formula  theory  remark  result
ScB₂(101̄1) grown on CaS(100)  r2SCAN+rVV10  this method failed a lab check: work of separation  work of separation 0.843 J/m²
K₂Te(110) grown on Rb₂Se(110), coincidence cell 2  r2SCAN+rVV10  -  work of separation 0.590 J/m²; shortest distance across 3.35 Å; interface dipole 0.639 eV
P-3m1 MgBr2(0001) on R-3c IrF3(0001)  r2SCAN+rVV10  -  work of separation 0.249 J/m²; shortest distance across 2.51 Å; interface dipole -2.18 eV
Fm-3m KCl(110) on Fd-3m La2Hf2O7(110)  r2SCAN+rVV10  -  work of separation 0.474 J/m²; shortest distance across 2.57 Å; interface dipole 0.0155 eV
CaZrO₃(010) grown on Bi₂MoO₆(110)  r2SCAN+rVV10  -  work of separation 1.12 J/m²; shortest distance across 2.11 Å; interface dipole -0.165 eV
Fm-3m TaC(100) on Pm-3m LaCd(100)  r2SCAN+rVV10  -  work of separation 2.06 J/m²; shortest distance across 2.62 Å; contact potential 0.707 eV
Pt(111) grown on MgWO₄(110), coincidence cell 3  r2SCAN+rVV10  this method failed a lab check: work of separation  work of separation 0.829 J/m²
Os(0001) on Ta-ended TaN(0001) (tungsten carbide structure)  r2SCAN+rVV10  -  work of separation 6.60 J/m²; work of adhesion (at most twice the metal's surface energy) 6.60 J/m²; contact angle 35.8 degrees; spacing 2.30 Å
TaNi₃(100) grown on AlSb(111)B, coincidence cell 3  r2SCAN+rVV10  this method failed a lab check: work of separation  work of separation 2.64 J/m²
P63/mmc MoSe2(0001) on I41/amd LuPO4(100)  r2SCAN+rVV10  -  work of separation 0.384 J/m²; shortest distance across 3.04 Å; interface dipole -0.0665 eV
Fm-3m InTe(100) on P42/mnm ZnF2(100)  r2SCAN+rVV10  this method failed a lab check: work of separation  work of separation 0.231 J/m²
TiO₂(112) [I4₁/amd] grown on BaSe(100)  r2SCAN+rVV10  -  work of separation 0.376 J/m²; shortest distance across 2.79 Å; interface dipole 0.697 eV
hexagonal GaN(112̄0) grown on Si(110), coincidence cell 3  r2SCAN+rVV10  -  work of separation 2.31 J/m²; shortest distance across 1.76 Å; interface dipole -0.659 eV
hexagonal BN(0001) grown on rhombohedral MoS₂(0001)  r2SCAN+rVV10  -  work of separation 0.368 J/m²; shortest distance across 3.32 Å; interface dipole -0.207 eV
AgCl(110) grown on La₂Zr₂O₇(110)  r2SCAN+rVV10  -  work of separation 0.749 J/m²; shortest distance across 2.14 Å; interface dipole 1.72 eV
Ta(111) grown on YB₄(100)  r2SCAN+rVV10  -  work of separation 3.41 J/m²; shortest distance across 2.32 Å; contact potential 0.224 eV
P63mc BeO(10-10) on P6322 BaAl2O4(0001)  r2SCAN+rVV10  -  work of separation 2.45 J/m²; shortest distance across 1.63 Å; interface dipole 1.32 eV
Pm-3m SrHg(110) on Fm-3m SrF2(110), fit 2  r2SCAN+rVV10  this method failed a lab check: work of separation  work of separation 0.860 J/m²
rhombohedral Al₂O₃(011̄2) grown on FeSe₂(010)  r2SCAN+rVV10  -  work of separation 0.841 J/m²; shortest distance across 2.52 Å; interface dipole -0.110 eV
P6422 TaSi2(0001) on Fm-3m CaO(100)  r2SCAN+rVV10  this method failed a lab check: work of separation  work of separation 1.05 J/m²
BaZrO₃(100) grown on SiC(110) [F4̄3m]  r2SCAN+rVV10  -  work of separation 2.45 J/m²; shortest distance across 1.72 Å; interface dipole -2.93 eV
NaCl(100) grown on ZnAl₂Te₄(001), coincidence cell 3  r2SCAN+rVV10  -  work of separation 0.314 J/m²; shortest distance across 2.24 Å; interface dipole -2.29 eV
I4/mcm TiSb2(110) on P41212 Ti5Si4(001)  r2SCAN+rVV10  -  work of separation 2.62 J/m²; shortest distance across 2.50 Å; contact potential 1.04 eV
In(001) grown on tetragonal HfO₂(001)  r2SCAN+rVV10  this method failed a lab check: work of separation  work of separation 0.391 J/m²